Calculated properties

## Cd2Zn2Y2Mg (C2/m)
DFT-r2SCAN results
mean atomic volume: 22.0 Å^3/atom

## m-lanthanum niobate, Mo atom occupying a La lattice site (Mo_La), 1-in-4 replacement
DFT (LDA) results
cell spin magnetic moment: 3.002 μ_B
maximum spin magnetic moment on a single atom: 2.286 μ_B

## K2OsBr6 (C2/m), (001) surface, 17.8 Å film
DFT-PBEsol results
surface energy γ: 0.08 J m-2

## AlPtHf (P31m), neutral Al-site vacancy (V_Al), supercell of 27 atoms
DFT-r2SCAN results
mean radial displacement of the defect's first coordination shell (positive outward): -0.023 Å
largest displacement magnitude among host-lattice atoms: 0.153 Å

## Sn2OFBr (Cmme)
DFT-HSE06 results
heat of formation: -1.41 eV atom⁻¹

## Ag2HPO4 (silver hydrogen phosphate) (P3112), Pb atom occupying an Ag lattice site (Pb_Ag) (5-fold site), 1-in-6 replacement
DFT-HSE06 results
ΔE_sub: -0.30 eV

## monoclinic TaBiBa2O6, Ni atom occupying a Bi lattice site (Ni_Bi), 1-in-4 replacement
DFT-HSE06 results
ΔE_sub: 0.25 eV

## Zr2NbRh (P4/mmm)
PET-OMAD-S (machine-learned potential) results
remark: doubtful: the cell is unstable against strain in DFT
elastic stiffness c44: 45.69 GPa
VRH Poisson's ratio: 0.370
aggregate compressional wave velocity VP: 4.680 km/s
vt (polycrystal): 2.126 km/s
θD from elastic constants: 270.8 K

## ZrLa2MgO6 (P21/c), (010) facet, 5.8 Å thick film
r2SCAN+D3(BJ) results
surface energy γ: 1.43 J m-2

## Sn2PbS2Se (Cmc21), (110) facet, 11.3 Å thick film
HISS results
remark: doubtful: the cell's symmetry or starting geometry may have kept it from a lower structure
conduction band minimum below the vacuum level: 3.22 eV

## AlPdCaSi2 (I-4m2), (100) facet, 4.1 Å thick film
DFT (LDA) results
work function: 4.08 eV

## Au2KRbS2 (Amm2), P atom occupying a S lattice site (P_S) (6-fold site), 1-in-8 replacement
r2SCAN+D3(BJ) results
ΔE_sub: 1.76 eV

## AlCo2Ta (Fm-3m), (110) facet, 6.2 Å thick film
DFT (LDA) results
theoretical bandgap energy: 0.00 eV

## NiZrSi2 (Cmcm)
DFT-r2SCAN results
lattice parameter a: 3.697 Å
b-axis lattice constant: 16.46 Å
c: 3.818 Å
density: 5.890 g/cc
mean nearest-neighbour distance: 2.358 Å
minimum nearest-neighbour distance: 2.176 Å

## Al3Ga4Sb7 (P1), Si atom occupying an Al lattice site (Si_Al) (site 1 of 2), 1-in-6 replacement
DFT-HSE06 results
remark: doubtful
ΔE_sub: 1.75 eV

## ZrSc4N5 (Immm), (010) facet, 4.5 Å thick film
DFT-PBEsol results
work function: 1.98 eV